First-principles data

AlH2(EtCp) adsorbed on Al-terminated RuAl(100) by rev-vdW-DF2 (remark: this method missed its lab check on binding energies) => harmonic free energy of adsorption at 10 Pa (200 °C) -1.14 eV, harmonic free energy of adsorption at 10 Pa (300 °C) -0.84 eV, harmonic free energy of adsorption at 10 Pa (400 °C) -0.55 eV
CH3NH2 on Si-terminated CoSi2(111) by RPBE//rev-vdW-DF2 (remark: the same calculation in rev-vdW-DF2 missed its lab check on binding energies) => harmonic free energy of adsorption at 10 Pa (200 °C) 0.68 eV, harmonic free energy of adsorption at 10 Pa (300 °C) 0.92 eV, harmonic free energy of adsorption at 10 Pa (400 °C) 1.16 eV
CO adsorbate on the mixed molybdenum/nitrogen termination of beta-Mo2N(001) by RPBE//rev-vdW-DF2 (remark: the same calculation in rev-vdW-DF2 missed its lab check on binding energies) => harmonic free energy of adsorption at 10 Pa (200 °C) -0.20 eV, harmonic free energy of adsorption at 10 Pa (300 °C) 0.04 eV, harmonic free energy of adsorption at 10 Pa (400 °C) 0.28 eV
AlHF2 on Ru(0001) by r2SCAN+rVV10//rev-vdW-DF2 (remark: the same calculation in rev-vdW-DF2 missed its lab check on binding energies) => harmonic free energy of adsorption at 10 Pa (200 °C) -1.62 eV, harmonic free energy of adsorption at 10 Pa (300 °C) -1.37 eV, harmonic free energy of adsorption at 10 Pa (400 °C) -1.12 eV
HN(CH3)2 on the mixed hafnium/nitrogen-terminated HfN (100) surface by r2SCAN+rVV10//rev-vdW-DF2 (remark: the same calculation in rev-vdW-DF2 missed its lab check on binding energies; the program warned about an electronic state) => harmonic free energy of adsorption at 10 Pa (200 °C) -0.08 eV, harmonic free energy of adsorption at 10 Pa (300 °C) 0.17 eV, harmonic free energy of adsorption at 10 Pa (400 °C) 0.42 eV
Hacac adsorbed on Ni/Si-terminated NiSi(111), Hacac: acetylacetone (enol) by rev-vdW-DF2 (remark: this method missed its lab check on binding energies) => harmonic free energy of adsorption at 10 Pa (200 °C) -0.16 eV, harmonic free energy of adsorption at 10 Pa (300 °C) 0.16 eV, harmonic free energy of adsorption at 10 Pa (400 °C) 0.47 eV
SiF3I on Si-terminated TaSi2(10-12) by r2SCAN+rVV10//rev-vdW-DF2 (remark: the same calculation in rev-vdW-DF2 missed its lab check on binding energies) => harmonic free energy of adsorption at 10 Pa (200 °C) 0.86 eV, harmonic free energy of adsorption at 10 Pa (300 °C) 1.10 eV, harmonic free energy of adsorption at 10 Pa (400 °C) 1.33 eV
I(ads) as an atomic adsorbate on Si-terminated Mo3Si(110) by r2SCAN+rVV10//rev-vdW-DF2 (remark: the same calculation in rev-vdW-DF2 missed its lab check on binding energies) => harmonic free energy of adsorption at 10 Pa (200 °C) -1.57 eV, harmonic free energy of adsorption at 10 Pa (300 °C) -1.37 eV, harmonic free energy of adsorption at 10 Pa (400 °C) -1.17 eV
TiF4 on the mixed nitrogen/titanium-terminated TiN (100) surface by r2SCAN+rVV10//rev-vdW-DF2 (remark: the same calculation in rev-vdW-DF2 missed its lab check on binding energies) => harmonic free energy of adsorption at 10 Pa (200 °C) -2.29 eV, harmonic free energy of adsorption at 10 Pa (300 °C) -2.02 eV, harmonic free energy of adsorption at 10 Pa (400 °C) -1.74 eV
AlCl on the mixed aluminum/iridium-terminated IrAl (110) surface by optB88-vdW//rev-vdW-DF2 (remark: the same calculation in rev-vdW-DF2 missed its lab check on binding energies) => harmonic free energy of adsorption at 10 Pa (200 °C) -2.05 eV, harmonic free energy of adsorption at 10 Pa (300 °C) -1.81 eV, harmonic free energy of adsorption at 10 Pa (400 °C) -1.57 eV
adsorbed RuO4 on the Ru/Si-terminated (110) surface of CsCl-type RuSi by rev-vdW-DF2 (remark: this method missed its lab check on binding energies) => harmonic free energy of adsorption at 10 Pa (200 °C) -3.41 eV, harmonic free energy of adsorption at 10 Pa (300 °C) -3.13 eV, harmonic free energy of adsorption at 10 Pa (400 °C) -2.87 eV
SiH3OC(CH3)(CHC(CH3)(O)) adsorbed on the Mo (110) facet by optB88-vdW//rev-vdW-DF2 (remark: the same calculation in rev-vdW-DF2 missed its lab check on binding energies; a lower, chelated state may have been missed; some starts fell apart, so it may be short-lived) => harmonic free energy of adsorption at 10 Pa (200 °C) -2.76 eV, harmonic free energy of adsorption at 10 Pa (300 °C) -2.43 eV, harmonic free energy of adsorption at 10 Pa (400 °C) -2.11 eV
AlBrI2 adsorbed on Al-terminated γ-TiAl(110) by r2SCAN+rVV10//rev-vdW-DF2 (remark: the same calculation in rev-vdW-DF2 missed its lab check on binding energies; some starts fell apart, so it may be short-lived; the slab's lower magnetic state isn't used) => harmonic free energy of adsorption at 10 Pa (200 °C) -0.99 eV, harmonic free energy of adsorption at 10 Pa (300 °C) -0.72 eV, harmonic free energy of adsorption at 10 Pa (400 °C) -0.45 eV
Al(CH3)Br2 on Al-terminated Al3Ti(110) by r2SCAN+rVV10//rev-vdW-DF2 (remark: the same calculation in rev-vdW-DF2 missed its lab check on binding energies) => harmonic free energy of adsorption at 10 Pa (200 °C) -0.64 eV, harmonic free energy of adsorption at 10 Pa (300 °C) -0.38 eV, harmonic free energy of adsorption at 10 Pa (400 °C) -0.12 eV
CH3C(CH3)O on the mixed silicon/titanium-terminated Ti5Si3 (0001) surface by rev-vdW-DF2 (remark: this method missed its lab check on binding energies; the program warned about an electronic state) => harmonic free energy of adsorption at 10 Pa (200 °C) -1.34 eV, harmonic free energy of adsorption at 10 Pa (300 °C) -1.06 eV, harmonic free energy of adsorption at 10 Pa (400 °C) -0.78 eV
NH3 on Ni(111) by rev-vdW-DF2 (remark: this method missed its lab check on binding energies) => harmonic free energy of adsorption at 10 Pa (200 °C) 0.14 eV, harmonic free energy of adsorption at 10 Pa (300 °C) 0.35 eV, harmonic free energy of adsorption at 10 Pa (400 °C) 0.56 eV
CH3NCH2(ads) on the mixed Mo–Si termination of tetragonal MoSi2(110) by optB88-vdW//rev-vdW-DF2 (remark: the same calculation in rev-vdW-DF2 missed its lab check on binding energies) => harmonic free energy of adsorption at 10 Pa (200 °C) -0.70 eV, harmonic free energy of adsorption at 10 Pa (300 °C) -0.41 eV, harmonic free energy of adsorption at 10 Pa (400 °C) -0.13 eV
Al(C2H5)2Cp adsorbed on Al/Co-terminated CoAl(110) by r2SCAN+rVV10//rev-vdW-DF2 (remark: the same calculation in rev-vdW-DF2 missed its lab check on binding energies; the slab's lower magnetic state isn't used) => harmonic free energy of adsorption at 10 Pa (200 °C) -2.00 eV, harmonic free energy of adsorption at 10 Pa (300 °C) -1.65 eV, harmonic free energy of adsorption at 10 Pa (400 °C) -1.32 eV
AlH2Cl on the mixed aluminum/scandium-terminated Al3Sc (111) surface by RPBE//rev-vdW-DF2 (remark: the same calculation in rev-vdW-DF2 missed its lab check on binding energies; some starts fell apart, so it may be short-lived) => harmonic free energy of adsorption at 10 Pa (200 °C) 0.04 eV, harmonic free energy of adsorption at 10 Pa (300 °C) 0.29 eV, harmonic free energy of adsorption at 10 Pa (400 °C) 0.54 eV
O2 adsorbed on Rh(111) by optB88-vdW//rev-vdW-DF2 (remark: the same calculation in rev-vdW-DF2 missed its lab check on binding energies; some starts fell apart, so it may be short-lived) => harmonic free energy of adsorption at 10 Pa (200 °C) -0.51 eV, harmonic free energy of adsorption at 10 Pa (300 °C) -0.26 eV, harmonic free energy of adsorption at 10 Pa (400 °C) -0.02 eV
NO on Cu(111) by r2SCAN+rVV10//rev-vdW-DF2 (remark: the same calculation in rev-vdW-DF2 missed its lab check on binding energies) => harmonic free energy of adsorption at 10 Pa (200 °C) -0.12 eV, harmonic free energy of adsorption at 10 Pa (300 °C) 0.12 eV, harmonic free energy of adsorption at 10 Pa (400 °C) 0.36 eV
Al(N(CH3)2)2(dmap) adsorbed on Al/Ni-terminated NiAl(110), dmap: 1-dimethylamino-2-propoxide by rev-vdW-DF2 (remark: this method missed its lab check on binding energies) => harmonic free energy of adsorption at 10 Pa (200 °C) -0.81 eV, harmonic free energy of adsorption at 10 Pa (300 °C) -0.46 eV, harmonic free energy of adsorption at 10 Pa (400 °C) -0.12 eV
CH3CHCH2 on Ir(211) by r2SCAN+rVV10//rev-vdW-DF2 (remark: the same calculation in rev-vdW-DF2 missed its lab check on binding energies) => harmonic free energy of adsorption at 10 Pa (200 °C) -0.99 eV, harmonic free energy of adsorption at 10 Pa (300 °C) -0.72 eV, harmonic free energy of adsorption at 10 Pa (400 °C) -0.46 eV
CH3CN on Co(0001) by RPBE//rev-vdW-DF2 (remark: the same calculation in rev-vdW-DF2 missed its lab check on binding energies) => harmonic free energy of adsorption at 10 Pa (200 °C) 0.54 eV, harmonic free energy of adsorption at 10 Pa (300 °C) 0.80 eV, harmonic free energy of adsorption at 10 Pa (400 °C) 1.05 eV
TiF4 adsorbate on (021)-oriented C49 TiSi2 terminated by its Si plane (lattice constants a < c < b) by optB88-vdW//rev-vdW-DF2 (remark: the same calculation in rev-vdW-DF2 missed its lab check on binding energies) => harmonic free energy of adsorption at 10 Pa (200 °C) 0.73 eV, harmonic free energy of adsorption at 10 Pa (300 °C) 0.95 eV, harmonic free energy of adsorption at 10 Pa (400 °C) 1.16 eV
MoOCl3 on Si-terminated Mo5Si3(110) by optB88-vdW//rev-vdW-DF2 (remark: the same calculation in rev-vdW-DF2 missed its lab check on binding energies; a bond is so stretched that an adsorbate may be little more than its pieces) => harmonic free energy of adsorption at 10 Pa (200 °C) -1.76 eV, harmonic free energy of adsorption at 10 Pa (300 °C) -1.44 eV, harmonic free energy of adsorption at 10 Pa (400 °C) -1.13 eV
SiO on the mixed cobalt/silicon-terminated CoSi (100) surface by RPBE//rev-vdW-DF2 (remark: the same calculation in rev-vdW-DF2 missed its lab check on binding energies) => harmonic free energy of adsorption at 10 Pa (200 °C) -0.72 eV, harmonic free energy of adsorption at 10 Pa (300 °C) -0.47 eV, harmonic free energy of adsorption at 10 Pa (400 °C) -0.23 eV
AlCl adsorbed on W(110) by RPBE//rev-vdW-DF2 (remark: the same calculation in rev-vdW-DF2 missed its lab check on binding energies) => harmonic free energy of adsorption at 10 Pa (200 °C) -1.36 eV, harmonic free energy of adsorption at 10 Pa (300 °C) -1.12 eV, harmonic free energy of adsorption at 10 Pa (400 °C) -0.90 eV
SiF2 adsorbed on Si-terminated NbSi2(10-12) by RPBE//rev-vdW-DF2 (remark: the same calculation in rev-vdW-DF2 missed its lab check on binding energies) => harmonic free energy of adsorption at 10 Pa (200 °C) -0.13 eV, harmonic free energy of adsorption at 10 Pa (300 °C) 0.12 eV, harmonic free energy of adsorption at 10 Pa (400 °C) 0.36 eV
surface-bound SiCl4 on IrSi (011) in the b < a < c axis setting, Si-terminated by r2SCAN+rVV10//rev-vdW-DF2 (remark: the same calculation in rev-vdW-DF2 missed its lab check on binding energies) => harmonic free energy of adsorption at 10 Pa (200 °C) 0.65 eV, harmonic free energy of adsorption at 10 Pa (300 °C) 0.88 eV, harmonic free energy of adsorption at 10 Pa (400 °C) 1.11 eV
N2 adsorbed on N-terminated ε-TaN(10-11) by optB88-vdW//rev-vdW-DF2 (remark: the same calculation in rev-vdW-DF2 missed its lab check on binding energies) => harmonic free energy of adsorption at 10 Pa (200 °C) -0.57 eV, harmonic free energy of adsorption at 10 Pa (300 °C) -0.32 eV, harmonic free energy of adsorption at 10 Pa (400 °C) -0.07 eV